Computed values

gas-phase CH3OH oxidative addition at (acac)Ir(COD) forming (acac)IrH(CH3O)(COD), acac: acetylacetonate, cod: 1,5-cyclooctadiene by ωB97X-D3(BJ) (remark: a species has a lower, rearranged form) -> r_O–H (broken bond, product geometry) 2.48 Å, Mayer bond order of the broken O-H bond in the product 0.00, length of the newly formed Ir–O bond in the product 2.00 Å, Mayer bond order of the product's new iridium–oxygen bond 0.71, length of the newly formed Ir–H bond in the product 1.56 Å, Mayer bond order of the product's new iridium–hydrogen bond 0.87